Calculated properties

1. ordered Hf<sub>0.5</sub>Ti<sub>0.5</sub>N in P4/mmm, tetragonal: PBEsol density 10.09 g/cm³, mean distance to the nearest neighbour 2.184 Å, lattice constant a 3.096 Å, lattice constant c 4.368 Å, mean distance from the Ti site to its 6 nearest neighbours 2.188 Å
2. ordered W<sub>0.375</sub>Mo<sub>0.625</sub>N in Pmm2, orthorhombic, Pmm2 ordering, 56% unlike pairs: LDA volume 9.7 Å³ per atom
3. GeSiCSn in P3m1, trigonal: AM05 (remark: doubtful: it includes the strain energy of another functional's geometry) formation energy 0.40 eV per atom
4. Au3Ag2Sn in C2/m, +2.4% biaxial strain in the (001) plane: LDA volume 18.0 Å³ per atom
5. Cd6MgSeTe6 in Cm: PET-OMAD-S (machine-learned potential) (remark: without LO-TO splitting) highest zone-center phonon frequency 255 cm⁻¹
6. ordered Ta<sub>0.25</sub>Nb<sub>0.75</sub>N in Pm, monoclinic, uniaxial [010] strain of +1%, laterally clamped: PBE density of states within about 0.2 eV of the Fermi level 0.302 states/eV per atom
7. ordered TiGe<sub>0.5</sub>Si<sub>1.5</sub> in C2, monoclinic, (001) in-plane biaxial strain of -4.5%: PBEsol lattice constant a 4.604 Å, lattice constant b 7.905 Å, lattice constant c 4.919 Å, density 5.302 g/cm³, mean distance to the nearest neighbour 2.540 Å, shortest distance from Ti to its first shell of neighbours 2.547 Å
8. AgFeH4 in Cmmm, no. 65: rev-vdW-DF2 calculated band gap 0.00 eV
9. gamma-Ge<sub>3</sub>N<sub>4</sub> in Fd-3m, cubic: PBE formation energy 0.09 eV per atom [measured: Ge3N4 (phase not stated): formation enthalpy -65.3 kJ/mol (298 K)]
10. GeSe, 2D form, ε = +6% along the shortest lattice translation, zero transverse strain: PBEsol electron affinity 3.84 eV
11. B2AlP2As in P3m1, +2.4% uniaxial strain along [0001]: PBE+D3 lowest optical phonon at the zone centre (negative if imaginary) 108.2 cm⁻¹
12. rock-salt BaO: GLLB-SC mean electron effective mass 0.54 electron masses [measured: BaO (phase not stated): electron mass 0.86 m_e (500 to 700 K, polaron, Hall mobility)]
13. Hf<sub>2</sub>TiO<sub>6</sub> in Immm, orthorhombic, under 8 GPa pressure: MACE-MPA-0 (machine-learned potential) volume 10.1 Å³ per atom
14. CoCuSi<sub>2</sub> in Pmc2<sub>1</sub>, orthorhombic, (001) in-plane biaxial strain of +2.25%: rSCAN density of states within about 0.2 eV of the Fermi level 0.304 states/eV per atom
15. Ta<sub>2</sub>CrN<sub>3</sub> in P-62m, hexagonal, under 12 GPa pressure: LAK density of states within about 0.2 eV of the Fermi level 0.218 states/eV per atom, spin polarisation near the Fermi level 54.96 %, largest spin moment on one atom 2.113 μB
16. Co<sub>3</sub>Ni<sub>2</sub>Si<sub>10</sub> in Immm, orthorhombic, (100) in-plane biaxial strain of -2%: PBE longest distance from Si to its first shell of neighbours 2.693 Å, strain normal to the (100) plane 1.536 %
17. Li<sub>2</sub>SrTaNbO<sub>7</sub> in I4mm, tetragonal, -2% [001] uniaxial strain: MACE-MPA-0 (machine-learned potential) volume 12.3 Å³ per atom
18. ZnO in F-43m: GW (G₀W₀@PBE) calculated band gap 1.78 eV [measured: band gap 3.27 eV (zinc blende)]
19. ordered W<sub>0.25</sub>Mo<sub>0.75</sub>N in P3m1, trigonal, P3m1 ordering, 6% unlike pairs: PET-OMat-S (machine-learned potential) energy relative to the P-6m2 order -22.32 meV/atom
20. MoS<sub>2</sub>, 2D form, uniaxial strain ε<sub>yy</sub> = -1.6%, y in-plane and ⊥ shortest lattice vector: PBE electron affinity 4.20 eV
21. ordered InP<sub>0.5</sub>As<sub>0.5</sub> in P-4m2, tetragonal, (001) in-plane biaxial strain of -1.2%: GW (G₀W₀@PBE) calculated smallest direct gap 0.618 eV
22. CrNiSe<sub>2</sub> in P-3m1, trigonal, +1.6% [1-100] uniaxial strain: PBEsol density of states within about 0.2 eV of the Fermi level 0.646 states/eV per atom, spin polarisation near the Fermi level 53.41 %, largest spin moment on one atom 2.602 μB, energy relative to the unstrained cell 1.246 meV/atom, uniaxial stress, positive in tension 1.489 GPa
23. ScMn<sub>4</sub>Ni<sub>5</sub>Sn<sub>5</sub> in R3m, rhombohedral: PBE lattice constant a 4.200 Å, lattice constant c 51.42 Å
24. Ru2ClBr5 in Amm2, No. 38, under uniaxial strain of -1.5% in the [100] direction, other dimensions fixed: PBE density of states within about 0.2 eV of the Fermi level 0.703 states/eV per atom
25. FeNiHgPb in P4mm, tetragonal: PET-OMat-S (machine-learned potential) elastic constant C11 90.78 GPa, elastic constant C12 67.48 GPa, elastic constant C13 67.31 GPa, elastic constant C33 91.96 GPa, elastic constant C44 -3.57 GPa
26. Pd, uniaxial [111] strain of +1%, laterally clamped: LDA density of states within about 0.2 eV of the Fermi level 2.167 states/eV per atom, mean Fermi velocity 2.942 10⁵ m/s
27. SbGaAs2 in P3m1: LDA volume 27.4 Å³ per atom
28. GaAlCO in P6<sub>3</sub>mc, hexagonal: MACE-MPA-0 (machine-learned potential) volume 11.3 Å³ per atom
29. ordered Ga<sub>0.5</sub>Al<sub>1.5</sub>O<sub>3</sub> in R-3, rhombohedral: r2SCAN+rVV10 (remark: doubtful: it includes the strain energy of another functional's geometry) formation energy -3.02 eV per atom
30. Mo2SeTe3 in P3m1: rev-vdW-DF2 calculated smallest direct gap 0.727 eV
31. ordered Zr<sub>0.5</sub>Ti<sub>0.5</sub>H in Pmmm, orthorhombic: PBEsol (remark: without LO-TO splitting) highest zone-center phonon frequency 1403 cm⁻¹
32. Cs<sub>4</sub>PtPdF<sub>12</sub> in R-3m, rhombohedral: PBE formation energy -2.18 eV per atom